DFT results

the aqueous cleavage of the Hf-O bond of Hf(OH)3-OAl(OH)2(H2O) (a cluster model of doped or mixed HfO2) by HF2⁻, 3 further explicit waters, etchant at 1 mol/L, a path on which the metal first binds the new group; PBE0-D3(BJ)/SMD//B3LYP-D4 (remark: this method missed its lab check; the metal has fewer neighbors than in many solids, so may react far more easily than its film; the metal may hold too few waters; ωB97M-V's barriers on metals are below measured ones; forms with a further bridge, which can be much lower, were left out); effective activation Gibbs energy at 25 °C (maximum rise above the lowest preceding minimum, reactants included) 43.3 kJ mol⁻¹; log10(k$_{Eyring}$/s⁻¹) per bond at 25 °C with 1 mol/L etchant 5.2